Y2InGe (P2_1/m) by r2SCAN -> ε_2^inter(3 eV) 12, ε_2^inter(5 eV) 9.4
AuSn2GeTe4 (P2/m) by r²SCAN+rVV10 -> ε_2^inter(3 eV) 15, ε_2^inter(5 eV) 3.3
Ca3Au4Ge4 (Immm) by r2SCAN -> ε_2^inter(0.5 eV) 54, ε_2^inter(0.75 eV) 40, ε_2^inter(1 eV) 25, ε_2^inter(1.25 eV) 14, ε_2^inter(1.5 eV) 8.6, ε_2^inter(2 eV) 8.8
CaPdPtSi2 (I-4m2) by r2SCAN -> ε_2^inter(0.5 eV) 56, ε_2^inter(0.75 eV) 49, ε_2^inter(1 eV) 38, ε_2^inter(1.25 eV) 22, ε_2^inter(1.5 eV) 16, ε_2^inter(2 eV) 11
La2Rh3PdIn2 (P3m1) by r2SCAN -> ε_2^inter(3 eV) 11, ε_2^inter(5 eV) 7.3
Pd2Hg5 (P4/mbm) by r2SCAN -> ε_2^inter(3 eV) 10, ε_2^inter(5 eV) 4.6
Zr5ZnAs3 (P6_3/mcm) by r2SCAN -> ε_2^inter(0.5 eV) 68, ε_2^inter(0.75 eV) 50, ε_2^inter(1 eV) 38, ε_2^inter(1.25 eV) 38, ε_2^inter(1.5 eV) 27, ε_2^inter(2 eV) 22
NaYNiH6 (F-43m) by r2SCAN -> ε_2^inter(3 eV) 4.6, ε_2^inter(5 eV) 5.6
LaNi3Pd2 (P6/mmm) by r2SCAN -> ε_2^inter(3 eV) 12, ε_2^inter(5 eV) 6.5
Y2RhAu3Al4 (P-4m2) by r2SCAN -> ε_2^inter(0.5 eV) 68, ε_2^inter(0.75 eV) 46, ε_2^inter(1 eV) 30, ε_2^inter(1.25 eV) 22, ε_2^inter(1.5 eV) 17, ε_2^inter(2 eV) 11
La2Ni3P4 (P-4m2) by r2SCAN -> ε_2^inter(0.5 eV) 36, ε_2^inter(0.75 eV) 24, ε_2^inter(1 eV) 17, ε_2^inter(1.25 eV) 16, ε_2^inter(1.5 eV) 15, ε_2^inter(2 eV) 15
Sc8CO3N4 (R-3m) by r2SCAN -> ε_2^inter(0.5 eV) 11, ε_2^inter(0.75 eV) 2.8, ε_2^inter(1 eV) 1.0, ε_2^inter(1.25 eV) 0.68, ε_2^inter(1.5 eV) 0.63, ε_2^inter(2 eV) 1.6
V2RhIr3 (Cmmm) by r2SCAN -> ε_2^inter(0.5 eV) 95, ε_2^inter(0.75 eV) 66, ε_2^inter(1 eV) 60, ε_2^inter(1.25 eV) 55, ε_2^inter(1.5 eV) 49, ε_2^inter(2 eV) 49
PdPtAl2 (P21) by r2SCAN -> ε_2^inter(3 eV) 15, ε_2^inter(5 eV) 7.0
Ca2Pd3Ge (R-3m) by r2SCAN -> ε_2^inter(0.5 eV) 40, ε_2^inter(0.75 eV) 47, ε_2^inter(1 eV) 56, ε_2^inter(1.25 eV) 34, ε_2^inter(1.5 eV) 23, ε_2^inter(2 eV) 14
Hf2CoP (P21/m) by r2SCAN -> ε_2^inter(3 eV) 13, ε_2^inter(5 eV) 12
Y3Au4Ga2 (C2/m) by r2SCAN -> ε_2^inter(0.5 eV) 52, ε_2^inter(0.75 eV) 47, ε_2^inter(1 eV) 37, ε_2^inter(1.25 eV) 27, ε_2^inter(1.5 eV) 21, ε_2^inter(2 eV) 12
MgPdAgGa (F-43m) by r2SCAN -> ε_2^inter(3 eV) 12, ε_2^inter(5 eV) 4.5
Ho2Al (Pnma) by r2SCAN -> ε_2^inter(0.5 eV) 53, ε_2^inter(0.75 eV) 41, ε_2^inter(1 eV) 35, ε_2^inter(1.25 eV) 34, ε_2^inter(1.5 eV) 25, ε_2^inter(2 eV) 18
Ba2NiRuO6 (Fm-3m) by r²SCAN+U -> ε_2^inter(3 eV) 5.1, ε_2^inter(5 eV) 3.1
Ac2AgIn3 (Cm) by r2SCAN -> ε_2^inter(0.5 eV) 45, ε_2^inter(0.75 eV) 48, ε_2^inter(1 eV) 38, ε_2^inter(1.25 eV) 31, ε_2^inter(1.5 eV) 27, ε_2^inter(2 eV) 21
La2MgZn (P4/mmm) by r2SCAN -> ε_2^inter(0.5 eV) 60, ε_2^inter(0.75 eV) 38, ε_2^inter(1 eV) 34, ε_2^inter(1.25 eV) 37, ε_2^inter(1.5 eV) 27, ε_2^inter(2 eV) 20
BaAuZnSn2 (I-4m2) by r2SCAN -> ε_2^inter(3 eV) 15, ε_2^inter(5 eV) 5.6
Ba2MgAg3Ga4 (P-4m2) by r2SCAN -> ε_2^inter(3 eV) 7.1, ε_2^inter(5 eV) 4.9